Simulation summary

NbCrSr<sub>2</sub>O<sub>6</sub> [C2/m, No. 12], substitutional F on the O site (F<sub>O</sub>) (5-fold site), 1 out of 18 by DFT-PBEsol (remark: not the ground state) → net spin moment of the cell 8 μB, largest spin moment on one atom 2.221 μB
ilmenite-type ZnTiO3 [R-3], Mg substituting for Ti, 1 in 8 by r2SCAN+D3(BJ) → net spin moment of the cell 2 μB, largest spin moment on one atom 0.213 μB
La3CoAl3Si2, (10-10) film, about 12 Å thick (on the ordered crystal's own axes) by DFT-r2SCAN → computed band gap 0.00 eV
IrLaSiN [P4/nmm, No. 129], substitutional C on the N site (C<sub>N</sub>), 1 out of 8 by MACE-MPA-0 (machine-learned potential) → substitution energy 2.39 eV
NiSrSi<sub>2</sub>, (11-20) thin film, around 10 Å in thickness, indices relative to the ordered structure's axes, outermost Ni exchanged for Pd by DFT-PBEsol (remark: doubtful) → density of states within about 0.2 eV of the Fermi level 0.402 states/eV per atom
Mg<sub>2</sub>C<sub>3</sub> [C2/m, No. 12], substitutional Zn on the Mg site (Zn<sub>Mg</sub>), 1 out of 24 by DFT-HSE06 → substitution energy 1.52 eV
NiTeO<sub>4</sub> (110) [Imma, No. 74], t<sub>film</sub> = 4.3 Å by HISS (remark: not the ground state) → electron affinity 4.34 eV
CuRh<sub>2</sub>Si [Fm-3m, No. 225], substitutional Ni on the Cu site (Ni<sub>Cu</sub>), 1 out of 8 by DFT-r2SCAN → density of states within about 0.4 eV of the Fermi level 0.447 states/eV per atom, spin polarisation near the Fermi level -18.48 %, net spin moment of the cell 1.908 μB, largest spin moment on one atom 0.952 μB
Ga<sub>2</sub>PdY<sub>3</sub>Mg<sub>3</sub> [P31m, No. 157], neutral Y vacancy defect (Vac<sub>Y</sub>), 27-site supercell, all Δμ = 0 relative to the elemental phases by SevenNet-l3i5 (machine-learned potential) → defect formation energy 2.48 eV
Pb<sub>2</sub>O<sub>3</sub> (001) [P2<sub>1</sub>/c, No. 14], t<sub>film</sub> = 10.8 Å by DFT-PBEsol → electron affinity 4.75 eV
Cd<sub>2</sub>Ac<sub>2</sub>AsPO<sub>2</sub> [Imma, No. 74] by DFT-PBEsol → volume 20.9 Å³/atom
SrRuAgP [P4/nmm], (100) surface, 4.0 Å film by DFT-r2SCAN → surface energy 1.18 J/m2
Al<sub>2</sub>Pt<sub>3</sub>Sc (10-10) [P6<sub>3</sub>/mmc, No. 194], t<sub>film</sub> = 3.7 Å by r2SCAN+SOC → work function 4.51 eV
Y<sub>3</sub>Ca<sub>3</sub>AsP<sub>2</sub>S<sub>3</sub> [Cm, No. 8] by DFT-PBEsol → transverse speed of sound in a polycrystal 3.567 km/s, elastic Debye temperature 414.5 K
L21 AlTiZr<sub>2</sub> (110), t<sub>film</sub> = 7.2 Å by MACE-MPA-0 (machine-learned potential) → surface energy 1.53 J/m2
SrBaSbI (11-20) [R3m, No. 160], t<sub>film</sub> = 4.9 Å by DFT (LDA) → surface energy 0.60 J/m2
YPdAs [Pnma], (100) surface, 10.4 Å film by DFT-r2SCAN → computed band gap 0.00 eV
Ag2In2GeO6 [C2/m] by r2SCAN+D3(BJ)-ATM → hole mass (harmonic mean over directions) 1.639 m_e
A15 Nb3Al [Pm-3n], Ga substituting for Al, 12.5% Ga by r2SCAN-L (remark: doubtful: the cells may differ in a second way, such as a distortion that only some of them made, so their differences needn't come from the stated change) → density of states within about 0.4 eV of the Fermi level 1.252 states/eV per atom
B-Ta<sub>2</sub>O<sub>5</sub>, substitutional In on the Ta site (In<sub>Ta</sub>), 1 out of 8 by DFT-HSE06 → substitution energy 9.38 eV
ordered Mg<sub>0.5</sub>Zn<sub>0.5</sub>S<sub>0.75</sub>Te<sub>0.25</sub> [P3m1, No. 156], neutral Zn interstitial (Zn<sub>i</sub>), 32 atoms per supercell by DFT-PBEsol (remark: doubtful) → net spin moment of the cell 0.104 μB, largest spin moment on one atom 0.023 μB
ZrGe (010) [Cmcm, No. 63], t<sub>film</sub> = 10.1 Å by DFT-r2SCAN → density of states within about 0.2 eV of the Fermi level 0.600 states/eV per atom
WO<sub>3</sub> [P-42<sub>1</sub>m, No. 113], substitutional Sn on the W site (Sn<sub>W</sub>), 1 out of 8 by DFT-r2SCAN → lattice constant a 7.650 Å, mean distance from the doped site to its 6 nearest neighbours 2.015 Å
ordered LaPd<sub>2</sub>In<sub>0.5</sub>Al<sub>0.5</sub> [P-3m1, No. 164] by DFT-PBEsol → elastic constant C33 123.7 GPa, elastic constant C44 34.70 GPa, Poisson's ratio (Hill average) 0.339, longitudinal speed of sound in a polycrystal 4.089 km/s, transverse speed of sound in a polycrystal 2.020 km/s, elastic Debye temperature 245.8 K